YCrWO6 in P-31c by r2SCAN+U -> hole effective mass in the ab plane 9.9 mₑ, hole effective mass along the c axis 3.6 mₑ
Ba2MnGaSe5 in Cmc21 by r2SCAN+rVV10 -> partial DOS of Ba 5d states at E_F per eV and Ba atom 0.076, partial DOS of Mn 3d states at E_F per eV and Mn atom 0.52, partial DOS of Ga 4s states at E_F per eV and Ga atom 0.004, partial DOS of Ga 4p states at E_F per eV and Ga atom 0.023, partial DOS of Se 4p states at E_F per eV and Se atom 0.32
Sc5Sn4 in P63/mcm by r²SCAN -> worst-axis ρ_0λ 53.7 ×10⁻¹⁶ Ω m²
Ca3Fe2W2O12 in R3m by r2SCAN+U -> largest sphere-integrated spin magnetisation 4.02 μ_B